Calculated properties

VPtB(001) slab (Cmcm), d$_{slab}$ = 4.4 Å by PBEsol => E$_{surf}$ 3.16 J/m²
ordered Mg$_{0.5}$Zn$_{0.5}$O(100) slab (Pmmn), d$_{slab}$ = 6.0 Å by rigid-ion Morse (force field) => E$_{surf}$ 1.96 J/m²